Calculated properties

| crystal | space group | case | method | remark | result |
|---|---|---|---|---|---|
| aluminium nitride (AlN) | - | N(i) center, charge -2, spin 1/2, about Cs symmetry, nucleus: N with 4 Al at 1.88 to 1.91 Å, 5.12 Å from the atom with the most spin | HSE06 | this charge is never the stable one | ¹⁴N A-tensor eigenvalue of smallest magnitude 3.89 MHz; ¹⁴N principal hyperfine coupling constant (middle by magnitude) 3.92 MHz; ¹⁴N hyperfine A-tensor eigenvalue with the largest absolute value 6.63 MHz; core-polarization contribution to the ¹⁴N isotropic hyperfine coupling constant -0.72 MHz |
| amorphous indium zinc oxide with an atomic In:Zn ratio of 1:3 | - | O atom (neighbours Zn at 1.95 Å (which has 3 O), Zn at 1.98 Å (4 O), In at 2.09 Å (5 O), In at 2.13 Å (6 O); 2.78 Å from the defect) at an O vacancy (charge 0; the missing O was bonded to 2 In and 2 Zn; nearest metals Zn at 1.6 Å, In at 2.0 Å, Zn at 2.2 Å, In at 2.6 Å and Zn at 2.7 Å) | LAK with a full core hole on r²SCAN geometries | such values missed their lab check; a learned potential made the glass; it may ionize in a larger cell | O K-edge XAS onset shift vs. the same atom in the defect-free structure -0.53 eV; O K-edge XAS centroid shift vs. the same atom in the defect-free structure -0.02 eV |
| amorphous SiBCN with 8% H (modelled as Si28B24N54C8H10) | - | reaction B-N + HF → B-F + H-N of one molecule with one B-N bond, at one 1.45 Å bond picked for a low transition state and for a low product, with the attacked B bonded to 3 N, and the leaving N to 1 H and 2 B at angles of 104° and 118° to the bond | transition-state theory on r²SCAN+rVV10 | not checked against measurements; the glass is a bond-switching model; the highest of 2 saddles; the attacked bond doesn't fully break; no tunnelling or back reaction | lg A at 25 °C (prefactor A in s⁻¹, incl. ZPVE contribution) 12.5; lg A at 400 °C (prefactor A in s⁻¹, incl. ZPVE contribution) 12.2; lg A at 900 °C (prefactor A in s⁻¹, incl. ZPVE contribution) 12.1 |
| transition state (TS) of the reaction SiCl(CH3)3(g) + SiH(OSiH3)3(g) → Si(CH3)3(Si(OSiH3)3)(g) + HCl(g) | - | singlet path; second reactant: a molecular model of a hydride; surface modeled: silica | ωB97X-D3(BJ) | - | interatomic distance R(H-Cl) of the incipient bond 1.77 angstrom; MBO of the forming H–Cl bond 0.28 |
| dissociation of adsorbed CH2CHCH2 into adsorbed CH2CHCH and H on Co/Si-terminated CoSi(100) at a preadsorbed Si coverage of 13.7 nm⁻² | - | 1.17 nm² cell | harmonic transition-state theory on RPBE//rev-vdW-DF2 | the surface itself rearranges; the barrier may be far too high, as the path may not begin at the reactant's lowest pose | log10 of the site-normalized backward rate constant in s⁻¹ at unit coverages, 300 °C -2.8 |
| electron-induced dipolar dissociation of gaseous COS into S⁻ and CO⁺ | - | - | PBE0-D3(BJ)//ωB97X-D3(BJ) | not checked against measurements | 0 K thermochemical threshold energy 15.40 eV |
| reaction W(CH3)* + H* → W* + CH4* on W(110) | - | - | harmonic transition-state theory on rev-vdW-DF2 | this method missed its lab check on barriers; only an estimate, as no saddle converged | log10 of the site-normalized forward rate constant in s⁻¹ at unit coverages, 200 °C 3.4; log10 of the site-normalized forward rate constant in s⁻¹ at unit coverages, 300 °C 5.0; log10 of the site-normalized forward rate constant in s⁻¹ at unit coverages, 400 °C 6.2; log10 of the site-normalized backward rate constant in s⁻¹ at unit coverages, 300 °C 8.6 |
| W(110)/amorphous HfO2/W(110) structure with its oxygen content raised by 6.2 atoms per nm² | - | interface 2 | LAK | one small model of the interface; the same calculation in HSE06 failed its lab check on electron barriers | hole barrier height from the Fermi level to the oxide VBM 3.56 eV |
| wurtzite ZnO | P63mc | vacancy of Zn, net spin 1 μB at charge -1 and 0 μB at charge -2 | r2SCAN | such energies were too low in their lab check | vertical emission energy for radiative electron capture at charge state -1 0.41 eV; vertical photoionization energy for electron emission from charge state -2 0.93 eV; vertical PL energy, valence band hole captured by the defect at q = -2 0.33 eV; vertical hole photoionization energy of the defect in charge state -1 0.85 eV |
| gaseous Zr(SH)2 | - | name: bis(sulfanyl)zirconium | ωB97M-V without VV10//ωB97X-D3(BJ) | not checked against measurements; a ground state's spin is unsure | mean static electronic polarizability volume α′ 17.5 Å³ |
| a-SiO2 slab with 4.1 surface OH per nm² | - | reaction Ru(tmm)(CO)3 → Ru(tmm)(CO)2* + CO (Ru(tmm)(CO)3 = tricarbonyl(trimethylenemethane)ruthenium) at a full inhibitor layer of HCOOH (bound by HCOOH + OH* → CHO2* + H2O; 4.1 per nm²), less one molecule per cell,, 1.45 nm² cell, gas at 10 Pa | transition-state theory on optB88-vdW//r²SCAN+rVV10 | not checked against measurements; one patch of a glass that a learned potential made; the slab has a lower form; with estimated vibrations | lg(r_net / s⁻¹) per site, competing pathways excluded, T = 150 °C -15.2; lg(r_net / s⁻¹) per site, competing pathways excluded, T = 250 °C -12.6; lg(r_net / s⁻¹) per site, competing pathways excluded, T = 350 °C -10.8 |
| reaction Ru(CH2CHCHCH2)(PhEt)* → Ru(cyclo[C(CHCH3)CHCHCHCHCH])(CH2CHCHCH2)* + H* on Ru(0001) precovered with 0.6 PhEt per nm² | - | 1.59 nm² cell, PhEt: ethylbenzene | harmonic transition-state theory on RPBE//rev-vdW-DF2 | may be too fast, as any rise to the separated fragments isn't counted | log10 of the reactive sticking coefficient at 300 °C, neglecting site blocking by the layer -12.0 |
| gaseous GeCl3(NHiPr) | - | - | PBE0-D3(BJ) | - | smallest Ge-Cl interatomic distance, central atom to ligand 2.123 angstrom; d_max(Ge-Cl), center to ligand 2.144 angstrom; central-atom-to-ligand Ge-N distance 1.787 angstrom; IAO net atomic charge on the central germanium atom 1.12 e; Bader partial charge on the Ge centre 2.04 e |
| AlMo3 | No. 223 | H(i) center, another low site, H next to 4 Mo, 1.75 Å from the nearest ideal Mo site | r2SCAN | - | smallest ħω of the three localized H modes in a rigid host lattice 146 meV; energy quantum of the second-highest of the three localised hydrogen vibrations with the host held fixed 146 meV; highest H vibrational frequency ħω in the rigid-lattice approximation 225 meV |
| wurtzite ZnO with Mg on 33.3% of the cation sites | - | (0001) film at -3% biaxial strain, one quasi-random Zn32Mg16O48 cell | r²SCAN+rVV10 | - | average Z*_Born(Zn) for directions perpendicular to c 1.97 e; mean Z*∥(Zn), parallel to c 2.09 e; average Z*_Born(Mg) for directions perpendicular to c 1.89 e; mean Z*∥(Mg), parallel to c 1.94 e; average Z*_Born(O) for directions perpendicular to c -1.94 e; mean Z*∥(O), parallel to c -2.04 e |
| gaseous C3F6 | - | name: hexafluoropropene | binary-encounter-Bethe (BEB) theory on Hartree-Fock orbitals with an ωB97M-V threshold | not checked against measurements | energy of the electron-impact ionisation cross-section maximum 122 eV |